First-principles data

Formula, Case, Method, Remark, X-ray absorption onset E_onset at the O K edge (0.25 Mb criterion) [eV], Centre of gravity of the oxygen K-edge X-ray absorption spectrum over 528–548 eV [eV], Energy position of peak 1 of 2 in the O K-edge X-ray absorption near-edge structure [eV], Energy of the 2nd of 2 peaks in the O K-edge XANES [eV]
"In-Ga-Zn oxide (amorphous, 1:1:4 metal atomic ratio)", "O atom (neighbours Ga at 1.89 Å (which has 4 O), Zn at 1.96 Å (4 O), Zn at 2.04 Å (4 O), Zn at 2.09 Å (5 O); 2.46 Å from the defect) at an O vacancy (charge +2; the missing O was bonded to 1 In and 3 Zn; nearest metals Zn at 2.0 Å, Zn at 2.3 Å, In at 2.4 Å, Zn at 2.6 Å and Zn at 3.3 Å), 1 eV broadening, energy scale calibrated to ZnO's measured peak", r2SCAN with half a core hole, such values missed their lab check; a learned potential made the glass, 532.23, 538.78, 535.7, 543.0